1. Ag3LiCl4 (C2/m): PET-OMat-S+D3(BJ) (machine-learned potential) lowest zone-centre optic mode frequency (negative when imaginary) 40.36 cm⁻¹